First-principles data

formula  space group  system  method  remark  result
Rh  Fm-3m  Be migration by the vacancy mechanism, on Rh's site, paired with a vacancy of Rh  PBEsol on r²SCAN geometries  the same calculation in r2SCAN missed its lab check on differences between solutes  activation energy of diffusion with equilibrium vacancies 3.51 eV; activation energy for diffusion with a frozen-in vacancy concentration 1.34 eV
zirconium silicide (ZrSi2)  Cmcm, No. 63  vacancy-mediated manganese diffusion, on Zr's site, paired with a vacancy of Zr, axes c < a < b, rich limits set by the pure elements or spontaneous vacancies, ignoring other compounds  DFT (r2SCAN)  this method missed its lab check; diffusion in real samples may be far faster  Zr-rich activation energy for diffusion via equilibrium vacancies 7.10 eV; Si-rich activation energy for diffusion via equilibrium vacancies 5.51 eV
RhAl intermetallic  Pm-3m, No. 221  vacancy-mediated niobium diffusion, on Al's site, paired with a vacancy of Al, rich limits set by the pure elements or spontaneous vacancies, ignoring other compounds  DFT (r2SCAN)  this method missed its lab check; diffusion in real samples may be far faster  Rh-rich activation energy for diffusion via equilibrium vacancies 2.84 eV; Al-rich activation energy for diffusion via equilibrium vacancies 4.62 eV
CoSi2  Fm-3m  Ir migration by the vacancy mechanism, on Co's site, paired with a vacancy of Co, rich limits set by the pure elements or spontaneous vacancies, ignoring other compounds  DFT (r2SCAN)  this method missed its lab check; an upper bound; diffusion in real samples may be far faster  Co-rich activation energy for diffusion via equilibrium vacancies 4.49 eV; Si-rich activation energy for diffusion via equilibrium vacancies 3.26 eV
OsAl  Pm-3m  Ni migration by the vacancy mechanism, on Os's site, paired with a vacancy of Os, rich limits set by the pure elements or spontaneous vacancies, ignoring other compounds  optB86b-vdW on r²SCAN geometries  the same calculation in r2SCAN missed its lab check; an upper bound; diffusion in real samples may be far faster  Os-rich activation energy for diffusion via equilibrium vacancies 4.14 eV; Al-rich activation energy for diffusion via equilibrium vacancies 3.40 eV
NiAl intermetallic  Pm-3m, No. 221  vacancy-mediated osmium diffusion, starting from Os on Al's site and a vacancy of Al, whose lowest pair has Os moved to Ni's site, rich limits set by the pure elements or spontaneous vacancies, ignoring other compounds  PBEsol on r²SCAN geometries  the same calculation in r2SCAN missed its lab check; a lower, disordered structure isn't counted; an upper bound; diffusion in real samples may be far faster  Ni-rich activation energy for diffusion via equilibrium vacancies 2.67 eV; Al-rich activation energy for diffusion via equilibrium vacancies 3.79 eV
hafnium boride (HfB2)  P6/mmm, No. 191  vacancy-mediated magnesium diffusion, on Hf's site, paired with a vacancy of Hf, rich limits set by the pure elements or spontaneous vacancies, ignoring other compounds  RPBE on r²SCAN geometries  the same calculation in r2SCAN missed its lab check; may not be converged with the cell's size; diffusion in real samples may be far faster  Hf-rich activation energy for diffusion via equilibrium vacancies 10.19 eV; B-rich activation energy for diffusion via equilibrium vacancies 7.25 eV
ScAl intermetallic  Pm-3m, No. 221  vacancy-mediated tin diffusion, starting from Sn on Sc's site and a vacancy of Sc, whose lowest pair has Sn moved to Al's site, rich limits set by the pure elements or spontaneous vacancies, ignoring other compounds  RPBE on r²SCAN geometries  the same calculation in r2SCAN missed its lab check; the whole cell distorts, so it may depend on the cell's size; may not be converged with the cell's size; an upper bound; diffusion in real samples may be far faster  Sc-rich activation energy for diffusion via equilibrium vacancies 1.85 eV; Al-rich activation energy for diffusion via equilibrium vacancies 0.99 eV